Compound, Symmetry, Functional, Average Bader charge of Ti [e], Average Bader charge of Fe [e], Average Bader charge of Al [e]
orthorhombic TiFe14Al, Cmmm, r²SCAN, 1.22, -0.18, 1.24